Task: estimate the r²SCAN+rVV10 result for one Pd adatom on free-standing monolayer 1T-PtSe2 with one Pt vacancy (remark: not checked against measurements; may not be converged; a trap on the path costs more to leave; the highest hop lies on one face, not in the crossing).
Answer: barrier to pass through the sheet from where it lands (from above) 0.22 eV and barrier to pass through the sheet from where it lands (from below) 2.01 eV

Q: What does r2SCAN give for an extra K atom in porous organosilicate glass (SiCOH) with two methyl groups to three Si (charge +1, Fermi level at mid-gap, mean over cells' lowest sites) (remark: not checked against measurements; the glass is a bond-switching model)?
A: The solution energy (against bulk K) is -1.73 eV and the solution energy (against a free K atom) is -2.57 eV.

Task: estimate the detailed balance with unit sticking on optB88-vdW//rev-vdW-DF2 result for surface-bound SiI3CH3 on silicon-terminated Mo3Si(110) (remark: the same calculation in rev-vdW-DF2 missed its lab check on binding energies).
Answer: log10 of the desorption rate constant in s⁻¹ (200 °C) -5.0, log10 of the desorption rate constant in s⁻¹ (300 °C) -1.2 and log10 of the desorption rate constant in s⁻¹ (400 °C) 1.5

Q: What does LAK + defect scattering theory give for a native molybdenum interstitial (Mo_i) in Al8Mo3 in C2/m, No. 12 (one Al displaced off-site, unit-cell angle β = 101°) (remark: not checked against measurements; only the initial slope, as a whole at.% may add far less; may not be converged with the cell's size; less reliable, as a host atom has left its site)?
A: The residual resistivity in the dilute limit (averaged over directions) is 11800 μΩ cm per at.%.

Task: estimate the binary-encounter-Bethe (BEB) theory on Hartree-Fock orbitals with an ωB97M-V threshold result for gaseous ZrH (name: zirconium monohydride) (remark: not checked against measurements; Hartree-Fock's electronic state may differ from DFT's; a ground state's spin is unsure).
Answer: total electron-impact ionization cross section at 8 eV 0.550 Å², total electron-impact ionization cross section at 10 eV 1.58 Å², total electron-impact ionization cross section at 12 eV 2.78 Å², total electron-impact ionization cross section at 15 eV 4.23 Å², total electron-impact ionization cross section at 20 eV 5.75 Å² and total electron-impact ionization cross section at 30 eV 7.01 Å²

Task: estimate the harmonic transition-state theory on RPBE//rev-vdW-DF2 result for detachment of acac from SiH3 in SiH3OC(CH3)(CHC(CH3)(O))* on Mo(321), with both fragments remaining adsorbed (acac: acetylacetonate) (remark: a lower, chelated state may have been missed; it probably has a faster way to split).
Answer: log10 of the forward rate constant in s⁻¹ (200 °C) 8.9, log10 of the forward rate constant in s⁻¹ (300 °C) 9.7 and log10 of the forward rate constant in s⁻¹ (400 °C) 10.2

Q: What does rev-vdW-DF2 give for CH2CHCHCO* + O* → CHCHCHCO* + OH* on Rh(111) (remark: not checked against measurements)?
A: The reaction energy (each species adsorbed separately) is 0.31 eV.

Task: estimate the optB88-vdW//r²SCAN+rVV10 result for bis(dimethylamino)dimethylsilane adsorbed on clean Cu(111) surface (0.88 nm² supercell) (remark: not checked against measurements).
Answer: molecular adsorption energy (negative if bound) -0.94 eV

Q: What does rev-vdW-DF2//r²SCAN+rVV10 give for the removal of one surface atom as GeO(g) on Si0.5Ge0.5(100) with 19.6 O atoms per nm² adsorbed onto its 2×1 phase of doubly H-occupied dimers (one H on each atom) (1.23 nm² surface cell) (remark: not checked against measurements; a rebuilt layer, which a real surface needn't reach; an upper bound; one random arrangement of the alloy)?
A: The removal energy (at the easiest site found, with any ligands taken from the surface) is 2.02 eV.

Task: estimate the rev-vdW-DF2//r²SCAN+rVV10 result for the etch step CHF3(g) → CHF2 (on 1 Hf and 1 O) + F (on 2 Hf) (CHF3 breaking its C-F bond) on clean (001) facet of m-HfO2 (1.06 nm² surface cell) (remark: not checked against measurements; the surface is metastable, as it has a lower form).
Answer: adsorption energy before reaction (negative if bound) -0.46 eV and reaction energy (from the separated reactants to the product) -2.83 eV

Task: estimate the r2SCAN result for Ge_2O≡Ge dangling bond near the Ge(001)/GeO2 interface (0.9 Å into the Ge from interface 1, total charge 0, reaction: Ge-H → bare Ge + H in a nearby bond) (remark: one path at one site in one model; more than one step, with one saddle converged; not checked against measurements).
Answer: forward barrier 1.91 eV and reverse barrier 0.65 eV

Q: What does DLPNO-CCSD(T)/CBS//B3LYP-D4 plus ωB97M-V/SMD solvation give for the aqueous cleavage of the Si-P bond of SiH2(OH)-PH2 (a cluster model of phosphorus-doped silicon) by HF (3 extra explicit H2O, [etchant] = 1 M, associative pathway) (remark: this method missed its lab check)?
A: The Gibbs energy barrier at 25 °C (largest rise from the reactants or any minimum reached first) is 67.8 kJ/mol and the log10 of the Eyring rate per bond in s⁻¹ (25 °C, 1 mol/L of etchant) is 0.9.

Task: estimate the DD-PBE0 result for interstitial H in amorphous In-Ga-Zn oxide (In:Ga:Zn = 1:3:2) (168-atom sample no. 1) (remark: a learned potential made the glass; the activation energy is too high, to judge by measurements).
Answer: long-range migration barrier from the deepest site (charge +1) 1.43 eV

Task: estimate the rev-vdW-DF2//r²SCAN+rVV10 result for the reaction Ti(NMe2)4 → C8H23N4Ti* + H* (by C-H scission; Ti(NMe2)4 = tetrakis(dimethylamido)titanium) on clean Co(0001) surface (0.84 nm² supercell) (remark: not checked against measurements).
Answer: reaction energy (from the separated reactants to the adsorbed products) -1.98 eV

Task: estimate the r2SCAN result for an In atom (neighbours O at 2.14, 2.14, 2.15, 2.16, 2.33 and 2.35 Å; nearest metal In at 3.17 Å; 2.94 Å from the defect) at interstitial H (charge 0; as H on metal; nearest metals Zn at 1.8 Å, Ga at 2.7 Å, Zn at 2.9 Å, In at 2.9 Å and In at 3.2 Å) in a-InGaZnO (In:Ga:Zn = 1:1:2) (remark: a learned potential made the glass; the structure isn't a minimum in HSE06; this form is never the stable one in HSE06).
Answer: net s spin on the atom (in its PAW sphere) -0.001 electrons, net p spin on the atom (in its PAW sphere) -0.002 electrons and net d spin on the atom (in its PAW sphere) -0.001 electrons

Q: What does r²SCAN on r²SCAN+rVV10 geometries give for a Cl atom (bonded to 3 Ru of the surface) of the adsorbed product of the step MoCl5 → MoCl4* + Cl* on clean Ru(0001) surface (coverage = 0.99/nm2) (remark: the product may have lower forms)?
A: The Bader charge of Cl (ground state) is -0.47 e, the Bader charge of Cl (with the core hole, counting its charge) is -0.02 e and the adsorbate's gain of Bader electrons with the core hole (which overstates the charge transfer) is 0.64.

Task: estimate the r²SCAN+rVV10 result for the reaction C=C + H2O → C(OH)-CH of one molecule with one C=C bond in hydrogenated amorphous carbon (a-C:H) with 36% H (modelled as C96H54) (at one 1.34 Å bond picked for a low transition state, with the attacked C bonded to 3 C, and the double bond's other C to 1 H and 2 C at angles of 116° and 128° to the bond) (remark: barely checked against measurements; the glass is a bond-switching model; probably about 0.2 eV too low, to judge by coupled cluster on molecules).
Answer: transition-state energy (relative to the free gas and the empty glass) 1.39 eV and activation barrier (from the molecule's lowest state beside the bond) 1.80 eV

Q: What does LDA give for rutile TiO2 with 2 Ti replaced by Y and 1 oxygen vacancy in a supercell of 8 formula units (most stable of the arrangements considered, (001) epilayer, 0% equibiaxial strain, symmetry Imm2, ideal rutile lattice directions, a no longer than b) (remark: the same calculation in PBEsol on the r2SCAN+rVV10 structure missed its lab check)?
A: The optical permittivity along a is 5.41, the optical permittivity along b is 5.41 and the optical permittivity along c is 6.00.

Task: estimate the r²SCAN-D4//ωB97X-D3(BJ) result for the gas-phase dissociation SnH2(NH3) → SnH2 + NH3 (remark: not checked against measurements).
Answer: bond dissociation energy at 0 K 0.89 eV

Q: What does LAK on r²SCAN geometries give for an O atom (bonded to 1 In, 1 Ga and 1 Zn; 3.16 Å from the defect) at an O vacancy (charge 0; the missing O was bonded to 2 In and 2 Zn; nearest metals In at 1.7 Å, Zn at 2.1 Å, In at 2.2 Å, Zn at 2.6 Å and Ga at 3.2 Å) in a-InGaZnO (In:Ga:Zn = 3:1:1) (remark: such values missed their lab check; a learned potential made the glass)?
A: The quadrupole coupling C_Q of ¹⁷O is 4.30 MHz.

Task: estimate the transition-state theory with Eckart tunneling on ωB97M-V//ωB97X-D3(BJ) result for the gas-phase reaction Si(OCH3)3(CH2CH2CH3) + cyclo[OSiH2OSiH2OSiH2] → Si(OCH3)2(CH2CH2CH3)(OSiH2OSiH2OSiH2OCH3) (second reactant: a molecular model of a siloxane ring of three Si; surface modeled: silica) (remark: not checked against measurements; a lower saddle may exist).
Answer: log10 of the rate constant in cm³ molecule⁻¹ s⁻¹ (100 °C, high-pressure limit) -22.8, log10 of the rate constant in cm³ molecule⁻¹ s⁻¹ (200 °C, high-pressure limit) -21.6, log10 of the rate constant in cm³ molecule⁻¹ s⁻¹ (300 °C, high-pressure limit) -20.7 and log10 of the rate constant in cm³ molecule⁻¹ s⁻¹ (400 °C, high-pressure limit) -20.1

Task: estimate the LC-ωPBE-D3(BJ)/SMD//B3LYP-D4 result for the reaction producing In(OH)2(NH2)(H2O) plus InF(OH)2(H2O) from In(OH)2(NHInF(OH)(H2O))(H2O) and H2O in aqueous medium (1 M in pure H2O, no dissociation, no explicit solvent waters) (remark: checked against only a few measurements).
Answer: Gibbs energy of reaction at 25 °C 9.4 kJ/mol

Task: estimate the rev-vdW-DF2//r²SCAN+rVV10 result for MeOH adsorbed on bare bixbyite Y2O3(111) (coverage 0.52 per nm², reacted: split into CH3O (on Y) and H (on O), 1 O-H bond opened) (remark: other products may be lower).
Answer: reactive adsorption energy from the gas (negative if exothermic) -2.22 eV

Task: estimate the HSE06 result for the zinc–zinc complex (ZnSi–ZnSi) in c-Si (charge +1, spin 1/2, about C2h symmetry, nucleus: Si with 4 Si at 2.34 to 2.36 Å, 2.34 Å from the atom with the most spin, mean of 4 alike) (remark: probably depends on the cell's size; sensitive to the k-mesh).
Answer: net spin on the atom (in its Voronoi cell) 0.011 electrons, net p spin on the atom (in its PAW sphere) 0.004 electrons and net d spin on the atom (in its PAW sphere) 0.002 electrons